HfTi2Ir3 (P4/mmm) / r2SCAN / E_f -1.0 eV atom⁻¹
CoNi2 (I4/mmm) / r2SCAN / average volume of cobalt atoms by Bader partitioning 10.3 Å³ / average volume of nickel atoms by Bader partitioning 10.7 Å³